{"formula": "Ca2RuH6", "sg": "Fm-3m, No. 225", "case": "free holes", "xc": "HSE06 + spin-orbit coupling", "remark": "The holes are so heavy that they may hop rather than move in bands, which the calculation assumes", "Seebeck coefficient at room temperature and a carrier concentration of 1e+18 cm⁻³ [μV K⁻¹]": 851, "Seebeck coefficient at room temperature and a carrier concentration of 1e+19 cm⁻³ [μV K⁻¹]": 653, "Seebeck coefficient at room temperature and a carrier concentration of 1e+20 cm⁻³ [μV K⁻¹]": 454, "Seebeck coefficient at room temperature and a carrier concentration of 1e+21 cm⁻³ [μV K⁻¹]": 253}
{"formula": "tetragonal Ruddlesden-Popper Sr3Hf2O7", "sg": "I4/mmm", "case": "electrons", "xc": "r2SCAN + spin-orbit coupling", "Seebeck coefficient at room temperature and a carrier concentration of 1e+18 cm⁻³ [μV K⁻¹]": -476, "Seebeck coefficient at room temperature and a carrier concentration of 1e+19 cm⁻³ [μV K⁻¹]": -279, "Seebeck coefficient at room temperature and a carrier concentration of 1e+20 cm⁻³ [μV K⁻¹]": -95, "Seebeck coefficient at room temperature and a carrier concentration of 1e+21 cm⁻³ [μV K⁻¹]": -23}
{"formula": "hafnium germanate", "sg": "I41/amd, No. 141", "case": "mobile electrons", "xc": "r2SCAN + spin-orbit coupling", "Seebeck coefficient at room temperature and a carrier concentration of 1e+18 cm⁻³ [μV K⁻¹]": -400, "Seebeck coefficient at room temperature and a carrier concentration of 1e+19 cm⁻³ [μV K⁻¹]": -210, "Seebeck coefficient at room temperature and a carrier concentration of 1e+20 cm⁻³ [μV K⁻¹]": -68}
{"formula": "tetragonal rutile stannic oxide", "case": "free holes", "xc": "r2SCAN + spin-orbit coupling", "Seebeck coefficient at room temperature and a carrier concentration of 1e+18 cm⁻³ [μV K⁻¹]": 546, "Seebeck coefficient at room temperature and a carrier concentration of 1e+19 cm⁻³ [μV K⁻¹]": 349, "Seebeck coefficient at room temperature and a carrier concentration of 1e+20 cm⁻³ [μV K⁻¹]": 166, "Seebeck coefficient at room temperature and a carrier concentration of 1e+21 cm⁻³ [μV K⁻¹]": 51}
{"formula": "CaSn4Te5", "sg": "Immm, No. 71", "case": "mobile electrons", "xc": "r2SCAN + spin-orbit coupling", "remark": "The undoped crystal's own electrons and holes change the coefficient by 10 μV/K or more up to 10¹⁸ per cm³ at 600 K and up to 10¹⁹ at 900 K, and the second set's often at heavier doping and lower temperature too. Those values, of which some even have their sign reversed, hang on the gap, and on giving electrons and holes the same relaxation time. r2SCAN usually makes a gap too narrow. HSE06 gives these bands a gap of 0.40 eV", "Seebeck coefficient at room temperature and a carrier concentration of 1e+18 cm⁻³ [μV K⁻¹]": -319, "Seebeck coefficient at room temperature and a carrier concentration of 1e+19 cm⁻³ [μV K⁻¹]": -181, "Seebeck coefficient at room temperature and a carrier concentration of 1e+20 cm⁻³ [μV K⁻¹]": -93, "Seebeck coefficient at room temperature and a carrier concentration of 1e+21 cm⁻³ [μV K⁻¹]": -43}
{"formula": "IrGeP", "sg": "Pmn21, No. 31", "case": "free holes", "xc": "r2SCAN + spin-orbit coupling", "remark": "The undoped crystal's own electrons and holes change the coefficient by 10 μV/K or more up to 10¹⁸ per cm³ at 300 K, up to 10¹⁹ at 600 K and up to 10²⁰ at 900 K, and the second set's often at heavier doping and lower temperature too. Those values hang on the gap, and on giving electrons and holes the same relaxation time. r2SCAN usually makes a gap too narrow. HSE06 gives these bands a gap of 0.45 eV", "Seebeck coefficient at room temperature and a carrier concentration of 1e+18 cm⁻³ [μV K⁻¹]": 256, "Seebeck coefficient at room temperature and a carrier concentration of 1e+19 cm⁻³ [μV K⁻¹]": 177, "Seebeck coefficient at room temperature and a carrier concentration of 1e+20 cm⁻³ [μV K⁻¹]": 116, "Seebeck coefficient at room temperature and a carrier concentration of 1e+21 cm⁻³ [μV K⁻¹]": 71}
{"formula": "ordered In1.5Ga0.5F3", "sg": "Fmmm, No. 69", "case": "mobile electrons", "xc": "HSE06 + spin-orbit coupling", "Seebeck coefficient at room temperature and a carrier concentration of 1e+18 cm⁻³ [μV K⁻¹]": -524, "Seebeck coefficient at room temperature and a carrier concentration of 1e+19 cm⁻³ [μV K⁻¹]": -328, "Seebeck coefficient at room temperature and a carrier concentration of 1e+20 cm⁻³ [μV K⁻¹]": -157, "Seebeck coefficient at room temperature and a carrier concentration of 1e+21 cm⁻³ [μV K⁻¹]": -46}
{"formula": "La4N2Se3", "sg": "C2/c", "case": "holes", "xc": "HSE06 + spin-orbit coupling", "Seebeck coefficient at room temperature and a carrier concentration of 1e+18 cm⁻³ [μV K⁻¹]": 658, "Seebeck coefficient at room temperature and a carrier concentration of 1e+19 cm⁻³ [μV K⁻¹]": 460, "Seebeck coefficient at room temperature and a carrier concentration of 1e+20 cm⁻³ [μV K⁻¹]": 266, "Seebeck coefficient at room temperature and a carrier concentration of 1e+21 cm⁻³ [μV K⁻¹]": 87}
{"formula": "Sc2Se2S", "sg": "C2/m", "case": "holes", "xc": "r2SCAN + spin-orbit coupling", "remark": "The undoped crystal's own electrons and holes change the coefficient by 10 μV/K or more up to 10¹⁸ per cm³ at 900 K, and the second set's often at heavier doping and lower temperature too. Those values hang on the gap, and on giving electrons and holes the same relaxation time. r2SCAN usually makes a gap too narrow. HSE06 gives these bands a gap of 1.41 eV", "Seebeck coefficient at room temperature and a carrier concentration of 1e+18 cm⁻³ [μV K⁻¹]": 445, "Seebeck coefficient at room temperature and a carrier concentration of 1e+19 cm⁻³ [μV K⁻¹]": 256, "Seebeck coefficient at room temperature and a carrier concentration of 1e+20 cm⁻³ [μV K⁻¹]": 100, "Seebeck coefficient at room temperature and a carrier concentration of 1e+21 cm⁻³ [μV K⁻¹]": 33}
{"formula": "Ag2SiTe3", "sg": "Cc, No. 9", "case": "mobile electrons", "xc": "HSE06 + spin-orbit coupling", "Seebeck coefficient at room temperature and a carrier concentration of 1e+18 cm⁻³ [μV K⁻¹]": -239, "Seebeck coefficient at room temperature and a carrier concentration of 1e+19 cm⁻³ [μV K⁻¹]": -92, "Seebeck coefficient at room temperature and a carrier concentration of 1e+20 cm⁻³ [μV K⁻¹]": -77, "Seebeck coefficient at room temperature and a carrier concentration of 1e+21 cm⁻³ [μV K⁻¹]": -39}
{"formula": "As2Te3O11", "sg": "P-1, No. 2", "case": "free holes", "xc": "HSE06 + spin-orbit coupling", "Seebeck coefficient at room temperature and a carrier concentration of 1e+18 cm⁻³ [μV K⁻¹]": 633, "Seebeck coefficient at room temperature and a carrier concentration of 1e+19 cm⁻³ [μV K⁻¹]": 435, "Seebeck coefficient at room temperature and a carrier concentration of 1e+20 cm⁻³ [μV K⁻¹]": 243, "Seebeck coefficient at room temperature and a carrier concentration of 1e+21 cm⁻³ [μV K⁻¹]": 92}
{"formula": "CdGa4Sb4Se", "sg": "R3m, No. 160", "case": "mobile electrons", "xc": "r2SCAN + spin-orbit coupling", "remark": "The undoped crystal's own electrons and holes change the coefficient by 10 μV/K or more up to 10¹⁸ per cm³ at 600 K and up to 10¹⁸ at 900 K, and the second set's often at heavier doping and lower temperature too. Those values hang on the gap, and on giving electrons and holes the same relaxation time. r2SCAN usually makes a gap too narrow. HSE06 gives these bands a gap of 0.60 eV", "Seebeck coefficient at room temperature and a carrier concentration of 1e+18 cm⁻³ [μV K⁻¹]": -109, "Seebeck coefficient at room temperature and a carrier concentration of 1e+19 cm⁻³ [μV K⁻¹]": -76, "Seebeck coefficient at room temperature and a carrier concentration of 1e+20 cm⁻³ [μV K⁻¹]": -68}
{"formula": "ZnTi(SO4)3", "sg": "R3c, No. 161", "case": "free holes", "xc": "HSE06 + spin-orbit coupling", "remark": "The holes are so heavy that they may hop rather than move in bands, which the calculation assumes", "Seebeck coefficient at room temperature and a carrier concentration of 1e+18 cm⁻³ [μV K⁻¹]": 815, "Seebeck coefficient at room temperature and a carrier concentration of 1e+19 cm⁻³ [μV K⁻¹]": 616, "Seebeck coefficient at room temperature and a carrier concentration of 1e+20 cm⁻³ [μV K⁻¹]": 417, "Seebeck coefficient at room temperature and a carrier concentration of 1e+21 cm⁻³ [μV K⁻¹]": 215}
{"formula": "MoO2Br2", "sg": "Cc", "case": "holes", "xc": "HSE06 + spin-orbit coupling", "Seebeck coefficient at room temperature and a carrier concentration of 1e+18 cm⁻³ [μV K⁻¹]": 580, "Seebeck coefficient at room temperature and a carrier concentration of 1e+19 cm⁻³ [μV K⁻¹]": 384, "Seebeck coefficient at room temperature and a carrier concentration of 1e+20 cm⁻³ [μV K⁻¹]": 204, "Seebeck coefficient at room temperature and a carrier concentration of 1e+21 cm⁻³ [μV K⁻¹]": 85}
{"formula": "actinium oxychloride", "sg": "P4/nmm, No. 129", "case": "free holes", "xc": "HSE06 + spin-orbit coupling", "Seebeck coefficient at room temperature and a carrier concentration of 1e+18 cm⁻³ [μV K⁻¹]": 779, "Seebeck coefficient at room temperature and a carrier concentration of 1e+19 cm⁻³ [μV K⁻¹]": 581, "Seebeck coefficient at room temperature and a carrier concentration of 1e+20 cm⁻³ [μV K⁻¹]": 388, "Seebeck coefficient at room temperature and a carrier concentration of 1e+21 cm⁻³ [μV K⁻¹]": 206}
{"formula": "Ge3Te2Se", "sg": "Pmmn, No. 59", "case": "mobile electrons", "xc": "HSE06 + spin-orbit coupling", "Seebeck coefficient at room temperature and a carrier concentration of 1e+18 cm⁻³ [μV K⁻¹]": -433, "Seebeck coefficient at room temperature and a carrier concentration of 1e+19 cm⁻³ [μV K⁻¹]": -267, "Seebeck coefficient at room temperature and a carrier concentration of 1e+20 cm⁻³ [μV K⁻¹]": -150, "Seebeck coefficient at room temperature and a carrier concentration of 1e+21 cm⁻³ [μV K⁻¹]": -74}